{"formula": "amorphous InGaZnO4 of low density (5.24 g/cm³)", "case": "O atom (bonded to 2 In and 2 Zn; 3.32 Å from the defect) at interstitial H (charge +1; as a hydroxyl; nearest metals Zn at 2.5 Å, Zn at 2.5 Å, In at 2.8 Å, In at 2.8 Å and Ga at 2.9 Å)", "xc": "HSE06 on r2SCAN geometries", "remark": "such values missed their lab check; a learned potential made the glass; includes a lasting rearrangement of the glass", "oxygen-17 quadrupolar coupling C_Q [MHz]": 4.04}